Computed values

inverse spinel triiron tetraoxide, Pb dopant on a Fe site (PbFe) (4-fold site), x_Pb = 4.17% / DFT-PBEsol (remark: doubtful: the cells may be in different spin or electronic states, so their differences needn't come from the stated change) / DOS within ~0.4 eV of E_F: 0.545 states/eV per atom / spin polarization around the Fermi energy: -54.62 % / net magnetic moment of the simulation cell (spin only): 37.91 μ_B / largest local spin magnetic moment μ_spin: 3.478 μ_B
Y₈BTe₄Se₃ (R3̄m, rhombohedral), P dopant on a Te site (PTe) (site 1 of 2), 1-in-8 replacement / DFT-HSE06 / DOS within ~0.4 eV of E_F: 0.274 states/eV per atom
ZrCuGaGe (P4/nmm, tetragonal) / DFT (LDA) / DOS within ~0.4 eV of E_F: 0.495 states/eV per atom
Ti2MoC2Si (P-6m2) / DFT-HSE06 / DOS within ~0.4 eV of E_F: 0.325 states/eV per atom
NbRu₃Ge₂ (P4/mmm, tetragonal) / LAK / DOS within ~0.4 eV of E_F: 0.514 states/eV per atom
Ti₄C₃O (Cmmm, orthorhombic), neutral Ti vacancy defect (VTi) (next to 4 C and 2 O), 32-atom simulation cell / DFT-r2SCAN / DOS within ~0.4 eV of E_F: 0.255 states/eV per atom
θ-CuGa₂ / WC / DOS within ~0.4 eV of E_F: 0.260 states/eV per atom
La₉In₃N₂ (P3̄m1, trigonal) / DFT-HSE06 / DOS within ~0.4 eV of E_F: 0.591 states/eV per atom
SrIn8 (I4/mmm), neutral In vacancy (next to 11 In and 1 Sr), 27-atom cell / DFT-HSE06 / DOS within ~0.4 eV of E_F: 0.382 states/eV per atom
LaNiAl (P21/c) / DFT-PBEsol / DOS within ~0.4 eV of E_F: 0.631 states/eV per atom
La4AlSn3 (Pmm2) / DFT (LDA) / DOS within ~0.4 eV of E_F: 0.843 states/eV per atom
VMoMn₄ (F4̄3m, cubic), neutral antisite vanadium on the Mo sublattice, 24-atom simulation cell / WC / DOS within ~0.4 eV of E_F: 1.462 states/eV per atom
TiFePd₄ (Cmmm, orthorhombic), neutral Ti vacancy defect (VTi), 36-atom simulation cell / DFT-HSE06 / DOS within ~0.4 eV of E_F: 0.390 states/eV per atom / spin polarization around the Fermi energy: -24.39 % / net magnetic moment of the simulation cell (spin only): 20.26 μ_B / largest local spin magnetic moment μ_spin: 3.508 μ_B
Ti₃Pd₄ (R3̄, rhombohedral), neutral Ti vacancy defect (VTi), 28-atom simulation cell / r²SCAN+SOC / DOS within ~0.4 eV of E_F: 0.966 states/eV per atom
HfZr₅N₆ (P6̄m2, hexagonal) / DFT-PBEsol / DOS within ~0.4 eV of E_F: 0.251 states/eV per atom
Sc₆Te₃SeS₂ (C2/m, monoclinic) / DFT-r2SCAN / DOS within ~0.4 eV of E_F: 0.469 states/eV per atom
Ni2AuSn4 (R-3m), In substituting for Au, 1 in 4 / DFT (LDA) / DOS within ~0.4 eV of E_F: 0.397 states/eV per atom
La₂CrAl₃ (P6₃/mmc, hexagonal) / DFT-PBEsol / DOS within ~0.4 eV of E_F: 0.719 states/eV per atom / spin polarization around the Fermi energy: -14.12 % / largest local spin magnetic moment μ_spin: 2.815 μ_B
HfMn₃Pt₁₂ (P4/mmm, tetragonal), neutral Pt vacancy defect (VPt) (site 4 of 5), 32-atom simulation cell / DFT-PBEsol / DOS within ~0.4 eV of E_F: 0.709 states/eV per atom / spin polarization around the Fermi energy: 31.05 % / net magnetic moment of the simulation cell (spin only): 24.92 μ_B / largest local spin magnetic moment μ_spin: 3.855 μ_B
SrMg₄AgZn₂ (R3̄m, rhombohedral), Cd dopant on an Ag site (CdAg), x_Cd = 14.3% / DFT-PBEsol / DOS within ~0.4 eV of E_F: 0.444 states/eV per atom
LaCoIrGe₂ (I4̄m2, tetragonal), neutral antisite Co on the Ge sublattice (CoGe), 25-atom simulation cell / r²SCAN+rVV10 (remark: doubtful) / DOS within ~0.4 eV of E_F: 0.571 states/eV per atom / spin polarization around the Fermi energy: -9.69 % / net magnetic moment of the simulation cell (spin only): 2.425 μ_B / largest local spin magnetic moment μ_spin: 1.965 μ_B
RuOs₃P₂O₁₀ (C2/m, monoclinic) / DFT-HSE06 / DOS within ~0.4 eV of E_F: 0.052 states/eV per atom
gamma-trititanium pentaoxide (C2/c, monoclinic), Be dopant on an O site (BeO) (site 1 of 3), 1-in-20 replacement / DFT-PBEsol / DOS within ~0.4 eV of E_F: 0.563 states/eV per atom
Ti₁₆Cu₂Ag₉ (Fmm2, orthorhombic), intermediate pair / r²SCAN+D3(BJ)+SOC / DOS within ~0.4 eV of E_F: 0.746 states/eV per atom / pair interaction energy E_int (negative values indicate attraction): -0.134 eV
ZrIr2Zn (Fm-3m), Au substituting for Ir, 1 in 16 / mBEEF / DOS within ~0.4 eV of E_F: 0.341 states/eV per atom
ZrAl2Si (I4/mmm) / rSCAN / DOS within ~0.4 eV of E_F: 0.344 states/eV per atom
BaSb₃ (C2/m, monoclinic), Sn dopant on a Sb site (SnSb) (3-fold site), 1-in-24 replacement / DFT (LDA) / DOS within ~0.4 eV of E_F: 0.204 states/eV per atom
Hf₅NbRu₆ (Immm, orthorhombic) / DFT (LDA) / DOS within ~0.4 eV of E_F: 0.544 states/eV per atom
antiperovskite Yb3SnO (Pm-3m), Sb substituting for Sn, 1 in 8 / BEEF-vdW (remark: doubtful) / DOS within ~0.4 eV of E_F: 0.079 states/eV per atom
CaAg₆Ga₄ (P6̄m2, hexagonal) / DFT-HSE06 / DOS within ~0.4 eV of E_F: 0.312 states/eV per atom
CrB-type tantalum monoboride, Cl dopant on a B site (ClB), x_Cl = 25% / mBEEF / DOS within ~0.4 eV of E_F: 0.338 states/eV per atom
Hf3S4Te2 (P-3m1), neutral Te-on-Hf antisite (3-fold site), 36-atom cell / HSE06+D3(BJ) / DOS within ~0.4 eV of E_F: 0.107 states/eV per atom